r2SCAN predicts that an In atom (with a share of the trapped electrons; neighbours O at 2.12, 2.18, 2.19 and 2.27 Å; nearest metal Ga at 2.69 Å; 5.23 Å from the defect) at interstitial H (charge -1; as a hydroxyl; nearest metals Ga at 2.4 Å, Zn at 2.7 Å, In at 2.7 Å, Ga at 2.9 Å and Ga at 3.0 Å) in amorphous InGaZnO4 (a-InGaZnO4) (remark: not checked against measurements; a learned potential made the glass; metals trap two of the electrons, and in HSE06 such forms are almost never as stable as charge +1; includes a lasting rearrangement of the glass; without the cell's charged background, about 0.2 eV higher per unit of positive charge; with the core hole its sign may differ) has an initial-state contribution to the In 1s binding energy shift from the average over In atoms in the defect-free film of 0.03 eV and an initial-state ΔBE(In 1s) vs. the same atom without the defect of 0.21 eV.